Computed values

At the transition-state theory on r²SCAN-D4//PBE0-D3(BJ) level, the gas-phase reaction SnH3(NEtMe) → SnH4 + MeN=CHMe (remark: not checked against measurements) shows a log10 of the high-pressure rate constant in s⁻¹ (200 °C) of -12.6, a log10 of the high-pressure rate constant in s⁻¹ (300 °C) of -8.0 and a log10 of the high-pressure rate constant in s⁻¹ (400 °C) of -4.9.

At the LAK on r²SCAN geometries level, an O atom (bonded to 1 In and 3 Zn at 1.91 to 2.23 Å) in amorphous In-Zn oxide (In:Zn = 1:1) (defect-free, quenched sample 4) (remark: such values missed their lab check; a learned potential made the glass) shows a quadrupole coupling C_Q of ¹⁷O of 2.83 MHz.

According to rev-vdW-DF2, the reaction Ni(tmeda)* → Ni(CH3N(CH3)CH2CHN(CH3)CH3)* + H* on Si-terminated NiSi2(111) (tmeda: tetramethylethylenediamine) (remark: this method missed its lab check) has an activation barrier from the adsorbed reactant of 1.40 eV.

According to PBEsol (partly with r²SCAN force constants) + T-matrix, Br on Si's site in diamond cubic Si [Fd-3m] (charge +1) (remark: not checked against measurements; rough, as its electronic state depends on the k-points) has a resonant phonon-scattering frequency of 2.0 THz.

According to B3LYP-D4/C-PCM, the second transition state in the aqueous cleavage of the Si-C bond of SiF3-CH3 (a cluster model of a low-k organosilicate) by F⁻ (3 further explicit waters, etchant at 1 mol/L, associative path; at this point: Si-C breaks and H transfer) has a Si-C distance (bond to the leaving group) of 2.161 Å and a magnitude of the imaginary frequency of 1514 cm-1.

According to HSE06, a V_O in a TiN(001)-electrode stack of amorphous HfO2 (site in the amorphous HfO2 film with 3 Hf bonds, 5.5 Å from the electrode's outermost plane at interface 2, 8.6×10¹³ cm⁻²) (remark: one site in one model; includes another atom's leaving its site) has a charge state at the electrode's Fermi level of 2 e, a number of Bader electrons that the electrode gains from the defect of 0.88 and a shortest distance across the vacancy, Hf-Hf of 3.63 Å.

According to ωB97M-V//ωB97X-D3(BJ), gaseous GaCl2(NH2) (name: amidodichlorogallium) (remark: not checked against measurements) has an adiabatic ionization energy of 9.81 eV, an adiabatic electron affinity of 1.14 eV and an anion vertical detachment energy of 2.68 eV.

According to r²SCAN+rVV10, a substrate-free Hf0.5Zr0.5O2 film 8 cation layers thick, cut parallel to the (001) plane of the non-polar Pbcn crystal (Miller indices referred to a 5.0 × 5.7 × 5.2 Å cell, alternating Hf and Zr planes, clean surface) (remark: this method missed its lab check) has a change from the bulk in the spacing between cation layers 1 and 2 (counted from the surface, mean of both faces) of -1.4 %, a change from the bulk in the spacing between cation layers 2 and 3 (counted from the surface, mean of both faces) of 1.2 %, a change from the bulk in the spacing between cation layers 3 and 4 (counted from the surface, mean of both faces) of -0.7 % and a change from the bulk in the spacing between cation layers 4 and 5 (counted from the surface, mean of both faces) of 0.6 %.

At the rev-vdW-DF2 level, cyclo[CCHCHCHCHCH]* → cyclo[CCCHCHCHCH]* + H* on Rh(111) shows a C-H distance in the transition state (breaking bond) of 1.47 Å, a magnitude of the transition state's imaginary frequency (rigid slab) of 640 cm-1, a net Bader charge on the adsorbate in the transition state of -0.22 e and a zero-point correction to the forward barrier of -0.12 eV.

According to transition-state theory on PBE0-D3(BJ), the gas-phase reaction TeH(iBu) → TeH2 + Me2C=CH2 (remark: not checked against measurements) has a log10 of the high-pressure rate constant in s⁻¹ (200 °C) of -7.8, a log10 of the high-pressure rate constant in s⁻¹ (300 °C) of -3.8 and a log10 of the high-pressure rate constant in s⁻¹ (400 °C) of -1.0.

At the r2SCAN level, an H atom (of a hydroxyl; nearest O at 0.970 and 2.08 Å; its O has In at 2.14 Å (which has 6 O), In at 2.45 Å (6 O)) at interstitial H (charge -1; as a hydroxyl; nearest metals Zn at 2.5 Å, In at 2.7 Å, Ga at 2.9 Å, In at 3.0 Å and In at 3.0 Å) in amorphous InGaZnO4 generated with a cooling rate of 270 K/ps (remark: such values missed their lab check, which had only other elements; a learned potential made the glass; it may ionize in a larger cell; metals trap two of the electrons, and in HSE06 such forms are almost never as stable as charge +1) shows a quadrupole coupling C_Q of ²H of 0.281 MHz and a field-gradient asymmetry η of 0.03.

According to scalar-relativistic r²SCAN, the sodium–tungsten neutral-atom pair in isolation (pair potential normalized to the Coulomb repulsion of the bare nuclei, lowest electronic state obtained) (remark: not checked against measurements) has a screening function (0.6 Å apart) of 0.0330, a screening function (0.7 Å apart) of 0.0220 and a screening function (0.8 Å apart) of 0.0154.